DFT results

OH-terminated amorphous SiO2 (4.1 OH nm⁻²), reaction O-[C3H9Si]* + Hf(MeCp)2Me2 → O-Hf(MeCp)2Me* + [C3H9Si]Me (Hf(MeCp)2Me2 = dimethylbis(methylcyclopentadienyl)hafnium) at a full inhibitor layer of (dimethylamino)trimethylsilane (bound by SiMe3(NMe2) + H* → SiC3H9* + C2H7N; 2.8 per nm²), 1.45 nm² cell, gas at 10 Pa by transition-state theory on r²SCAN+rVV10 (remark: not checked against measurements; a higher saddle may lie on the way; one patch of a glass that a learned potential made; the slab has a lower form; with estimated vibrations) -> log10 of the prefactor of the reaction from the adsorbed state in s⁻¹ (250 °C) 12.2, log10 of the rate constant of the reaction from the adsorbed state in s⁻¹ (250 °C) -18.1
pristine W(110), reaction HexSH → C6H13S* + H* (by C-H scission; HexSH = hexanethiol), 1.13 nm² cell, gas at 10 Pa by transition-state theory on r²SCAN+rVV10 (remark: this method missed its lab check on sticking probabilities; with estimated vibrations) -> log10 of the prefactor of the reaction from the adsorbed state in s⁻¹ (250 °C) 12.9, log10 of the rate constant of the reaction from the adsorbed state in s⁻¹ (250 °C) 7.2